First-principles data

Sr2ScTiO6 (C2/m), neutral O interstitial, 30-atom cell / r²SCAN / electron spin polarization in an energy window around E_F -18.52 % / max. atomic spin moment m_s 0.085 Bohr magnetons